{"compound": "MgB4", "space_group": "Pnma", "system": "N substituting for B (4-fold site), 1 in 32", "method": "r2SCAN", "cell parameter a [Å]": 5.566, "lattice parameter b [Å]": 4.339, "c-axis lattice parameter [Å]": 7.310, "volumetric strain based on volume per atom [%]": -0.667}
{"compound": "CuPt₄La₂Si₃", "space_group": "C222", "method": "r2SCAN", "cell parameter a [Å]": 5.970, "lattice parameter b [Å]": 6.159, "c-axis lattice parameter [Å]": 9.938}
{"compound": "IrSnSe", "space_group": "P21/c", "system": "P substituting for Sn, 1 in 12", "method": "r2SCAN", "cell parameter a [Å]": 6.409, "lattice parameter b [Å]": 6.342, "c-axis lattice parameter [Å]": 6.444, "doped-site bond distance d_avg, averaged over the 4 nearest neighbours [Å]": 2.481, "volumetric strain based on volume per atom [%]": -1.129}
{"compound": "Hf₂CsBr₉", "space_group": "P2/c", "system": "Te_Br (site 2 of 5), 1 in 36", "method": "HSE06", "cell parameter a [Å]": 10.65, "lattice parameter b [Å]": 7.289, "c-axis lattice parameter [Å]": 13.55, "average distance from the dopant site to its nearest neighbor [Å]": 2.796, "volumetric strain based on volume per atom [%]": 0.469}
{"compound": "Ni₃PtGe₄", "space_group": "Pm", "method": "r2SCAN", "cell parameter a [Å]": 5.406, "lattice parameter b [Å]": 3.519, "c-axis lattice parameter [Å]": 5.935, "∠(a, c) of the conventional cell [deg]": 90.11}
{"compound": "CsGaO2", "space_group": "C2/m", "method": "HSE06", "cell parameter a [Å]": 3.210, "c-axis lattice parameter [Å]": 19.66, "density ρ [g/cc]": 6.659, "average nearest-neighbor distance [Å]": 2.311, "average nearest-neighbor distance around Ga (CN = 6) [Å]": 2.099}
{"compound": "Ti₃ZrGe₃Si₅", "space_group": "P2", "system": "Al_Ge (next to 2 Ge, 7 Si, 3 Ti and 2 Zr), 1 in 9", "method": "r2SCAN", "cell parameter a [Å]": 4.941, "lattice parameter b [Å]": 8.508, "c-axis lattice parameter [Å]": 5.030, "doped-site bond distance d_avg, averaged over the 14 nearest neighbours [Å]": 2.915, "volumetric strain based on volume per atom [%]": 0.132}
{"compound": "wolframite-type MgMoO4", "space_group": "P2/c", "system": "Se substituting for Mo, 1 in 4", "method": "HSE06", "cell parameter a [Å]": 4.663, "lattice parameter b [Å]": 5.617, "c-axis lattice parameter [Å]": 4.849, "doped-site bond distance d_avg, averaged over the 4 nearest neighbours [Å]": 1.748, "volumetric strain based on volume per atom [%]": -2.478}
{"compound": "GeSi7", "space_group": "P-4m2", "system": "Sn substituting for Ge, 1 in 4", "method": "r2SCAN", "cell parameter a [Å]": 3.890, "c-axis lattice parameter [Å]": 10.98, "doped-site bond distance d_avg, averaged over the 4 nearest neighbours [Å]": 2.528, "volumetric strain based on volume per atom [%]": 1.546}
{"compound": "SrMg9Y2", "space_group": "C2/m", "system": "Ca substituting for Mg (site 2 of 3), 1 in 27", "method": "PBEsol", "cell parameter a [Å]": 10.59, "lattice parameter b [Å]": 6.114, "c-axis lattice parameter [Å]": 10.50, "doped-site bond distance d_avg, averaged over the 6 nearest neighbours [Å]": 3.206, "volumetric strain based on volume per atom [%]": 1.603}
{"compound": "GaIn₅Sb₆", "space_group": "P1", "method": "PBEsol", "cell parameter a [Å]": 6.468, "lattice parameter b [Å]": 7.906, "c-axis lattice parameter [Å]": 9.100}
{"compound": "Pd₂YMg", "space_group": "P4/mmm", "method": "r2SCAN", "cell parameter a [Å]": 3.383, "c-axis lattice parameter [Å]": 6.531, "density ρ [g/cc]": 7.245, "average nearest-neighbor distance [Å]": 2.854, "minimum atomic pair distance r_min [Å]": 2.810}